DFT results

Q: What does SG4 give for trigonal LaPt2PdSi2(10-10) surface (P-3m1) (d_slab = 10.9 Å) (remark: doubtful: it includes the strain energy of another functional's geometry)?
A: The E_surf is 1.92 J/m².

Q: What does PET-OMat-S+D3(BJ) (machine-learned potential) give for orthorhombic CsNaPtAs2(100) surface (Cmcm) (d_slab = 6.8 Å)?
A: The E_surf is 0.39 J/m².